DFT results

SnAsTe₃, P on the As site (PAs) in a sheet, 1/7 substitution; LDA (remark: doubtful: the cells may differ in a second way, such as a distortion that only some of them made, so their differences needn't come from the stated change); vacuum work function: 5.2 eV